amorphous form of InGaZnO4, O atom (bonded to 2 Ga and 1 Zn; 3.29 Å from the defect) at an O vacancy holding one H (charge -1; as H on metal; the missing O was bonded to 1 Ga and 2 Zn; nearest metals Zn at 1.9 Å, Ga at 2.0 Å, Zn at 2.1 Å, Ga at 2.6 Å and Zn at 2.9 Å) by LAK on r2SCAN geometries (remark: such values missed their lab check; a learned potential made the glass; metals trap two of the electrons, and in HSE06 such forms are almost never as stable as charge +1; includes a lasting rearrangement of the glass) → ¹⁷O C_Q 4.61 MHz